Simulation summary

LiPd3Ge2O6 [C2/m] | r²SCAN | formation energy: -1.36 eV per atom
Cu2CdSiSe3S [Cm] | r²SCAN | magnetic moment: 0.00 μB per atom
LiTi4Ru6SnSb3 [R3m] | r2SCAN+rVV10 | volume: 15.9 Å³ per atom
Ta8MoGa2Sn(112) [P4_2/mmc] | r²SCAN | surface energy: 2.10 J/m²